Crystal, Case, Functional, Remark, "C 1s binding energy (referenced to the vacuum level of the adsorbate-free surface, calibrated to one measured line) [eV]"
"SiO₂ (amorphous, Si-CH₃ coverage 4.1 nm⁻²)", "surface C atom (bonded to 3 H, and to C of the adsorbate; 1.8 Å below the adsorbate-free surface's top heavy atom) beside reacted benzaldehyde (turned into C8H9O (with CH3 from the slab, on Si)), θ = 0.69 nm⁻²", HSE06 ΔSCF on r2SCAN+rVV10 geometries, "its lab check passed, but had no case like this; one small patch, and a learned potential made the glass; other products may be lower", 289.14